Computed values

Compound  Symmetry  Case  Functional  Remark  Heat of solution of hafnium (references: bulk Hf and bulk Al) [eV]
RuAl intermetallic  Pm-3m, no. 221  Hf(Al) center  PBEsol on r²SCAN geometries  not checked against measurements  -0.27